First-principles data

compound, symmetry, system, experiment, functional, remark, result
Bi4SSe5, -, sheet, -, DFT (PBEsol), -, formation energy -0.35 eV/atom
CsLiH4SO5, Cm, +3% biaxial strain in the (001) plane, -, DFT (PBE), without LO-TO splitting, highest zone-center phonon frequency 3280 cm-1
Y2HfGeO7, "Cm, No. 8", external pressure of 10 GPa, -, PET-MAD-S 1.6 (machine-learned potential), -, volume 11.6 Å³/atom
In4TeSeS2, "P3m1, No. 156", -, -, MACE-MPA-0+D3(BJ) (machine-learned potential), -, lowest optical phonon at the zone centre (negative if imaginary) 18.25 cm⁻¹
Cu2F3, "R-3c, No. 167", -, -, r2SCAN meta-GGA, -, density of states within about 0.2 eV of the Fermi level 0.842 states/eV per atom; spin polarisation near the Fermi level -100 %; largest spin moment on one atom 0.425 μB
LaRh2InPb, "I4mm, No. 107", -, -, MACE-MPA-0 (machine-learned potential), -, volume 23.6 Å³/atom
wurtzite ZnTe, P63mc, -, "ZnTe (F-43m): shear modulus 23 GPa (polycrystal, 298 K); ZnTe (zincblende, F-43m): Young's modulus 64 GPa (isotropic polycrystal average)", PET-OMat-S (machine-learned potential), -, shear modulus (Hill average) 20.93 GPa; Young's modulus (Hill average) 53.59 GPa; elastic constant C11 70.76 GPa; elastic constant C12 31.21 GPa; elastic constant C13 19.00 GPa; elastic constant C33 86.40 GPa
Ba2LaNbO6, "C2/m, No. 12", "(010) in-plane biaxial strain of -2.4%, no out-of-plane cell relaxation", -, SevenNet-0 (machine-learned potential), -, "energy relative to the unstrained cell 17.48 meV/atom; mean in-plane stress, positive in tension -7.444 GPa"